DFT results

Compound & Theory & Remark & Result \\
\hline
WTeS/arsenene van der Waals heterostructure & r2SCAN+rVV10 with HSE06 band edges & - & conduction-band edge of WTeS above that of arsenene -0.742 eV \\
Rh2Sn/Ge (110) interface & r2SCAN with HSE06 band edges & this method failed its lab check & n-type SBH 0.63 eV; p-type SBH 0.02 eV \\
amorphous Sc0.6Zr0.4O1.7 on monolayer WSe2 & r2SCAN & a learned potential made the glass; this method failed its lab check & volumetric mass density of the gate dielectric 4.376 g/cc; relative permittivity of the insulating film at optical frequencies 4.329 \\
cubic C (100)/TiAl (110), which rearranged & r2SCAN+rVV10 & an idealized interface; this method failed its lab check & clamped-ion inverse interface capacitance -1.9 m²/F; clamped-ion EOT penalty -0.7 angstrom \\
AlPO4 (10-10)/TlF (100) & r2SCAN+rVV10 & - & interfacial work of separation 0.15 J/m^2; shortest film–substrate distance 3.01 angstrom; interfacial dipole shift 0.05 eV \\
TaSi2/Si (111) interface, with segregated In & r2SCAN with HSE06 band edges & this method failed its lab check & n-type SBH 0.53 eV; p-type SBH 0.59 eV \\
Pca21 ZrO2(100) on Fm-3m TaC(100) & r2SCAN+rVV10 & this method missed its lab check & film's through-thickness static dielectric constant κ 21.1 \\
YAgP2Se6 in bilayer form & r2SCAN+rVV10 & this method failed a lab check: work of separation & work of adhesion 0.251 J/m^2 \\
Cu(001) on Sc2Si2O7(110) (thortveitite structure) & r2SCAN+rVV10 with HSE06 band edges & - & n-type SBH 1.82 eV \\
Y3Ga electrode on a-HfO2 & r2SCAN with HSE06 band edges & a learned potential made the glass; doubtful & p-type SBH 4.653 eV \\
crystalline VYN2 electrode on a-HfSiO4, with 2 interfacial O atoms per nm² & r2SCAN & a learned potential made the glass & work function of the separated electrode 3.327 eV; work of separation W_sep without relaxation 2.475 J/m^2 \\
Na (110)/Bi2O3 (010) (bismite structure) interface & r2SCAN+rVV10 with HSE06 band edges & the interface didn't stay intact & n-type SBH 1.09 eV \\
ScGe/AlN (10-10) interface & r2SCAN & - & interface energy 1.48 J/m^2 \\
tetragonal MoO2 (100)/Ba2ZrO4 (110) & r2SCAN+rVV10 & this method failed a lab check: work of separation & interfacial work of separation 1.50 J/m^2 \\
monolayer ZrS2 on Ta(111) & r2SCAN+rVV10 with HSE06 band edges & the sheet didn't stay whole; this method failed a lab check: a barrier's change between two contacts, against spectra & n-type SBH 0.755 eV; p-type SBH 1.231 eV \\
Pm-3m PrHg(110) on R-3m RbTbSe2(10-14) & r2SCAN+rVV10 & - & shortest film–substrate distance 3.06 angstrom; interfacial dipole shift 0.64 eV \\